DFT results

Pd2Fe3Ni2 (R3m) was studied in r2SCAN+rVV10, where its calculated VBM–CBM gap equals 0.0 eV. Within DFT (r2SCAN), ZnCdSe2 (Amm2) is found to have an electronic DOS in a window of about ±0.2 eV centered on the Fermi energy of 0.077 states/eV per atom. ZnPb4S5 (I4) (at the lattice parameters of Pb4CdS5) was studied in B1WC, where its calculated minimum direct band gap equals 2.031 eV. Within DFT (PBEsol), Hf2Ni2GaBi (P-4m2) is found to have a calculated VBM–CBM gap of 0.2 eV. UK2O4 (I4/mmm) (+2% (100) biaxial strain) was studied in DFT (r2SCAN), where its calculated minimum direct band gap equals 2.295 eV. Within DFT (r2SCAN), Ti3Cu2Al (P4/mmm) is found to have an electronic DOS in a window of about ±0.2 eV centered on the Fermi energy of 0.991 states/eV per atom. Within EAM (force field), PdAu6Al (P4/mmm) is found to have a B0 of 151 GPa. Within WC, CrN (I4/mmm) is found to have an electronic DOS in a window of about ±0.4 eV centered on the Fermi energy of 0.781 states/eV per atom and a largest atomic spin magnetic moment of 2.033 Bohr magnetons. In the lab, CrN (NaCl type) shows an ordered moment of 2.4 μB (for Cr, low temperature, neutron diffraction). Mn2NiGe (P4/mmm) was studied in DFT (PBEsol), where its unit cell dimension a equals 3.597 Å, its cell length c equals 3.620 Å, its ρ equals 8.550 g cm⁻³ and its mean nearest-neighbour (NN) spacing equals 2.544 Å. Within DD-RSH-CAM, CsKI2O6 (Pm) (+1.5% biaxial strain in the (001) plane, other dimensions held) is found to have a calculated minimum direct band gap of 6.015 eV. Pb2ZnRh4Fe (P4/mmm) was studied in MACE-MPA-0 (machine-learned potential), where its stiffness matrix element C44 equals 60.15 GPa, its Poisson's ratio (Voigt–Reuss–Hill average) equals 0.394, its vL (polycrystal) equals 4.014 km s⁻¹, its transverse sound velocity vt of the polycrystalline aggregate equals 1.677 km s⁻¹ and its Debye temperature (elastic) equals 223.3 K. Al2Cu3Co2Nb (P3m1) (at the lattice parameters of NbIr2Cu3Al2) was studied in DFT (r2SCAN), where its electronic DOS in a window of about ±0.2 eV centered on the Fermi energy equals 0.762 states/eV per atom.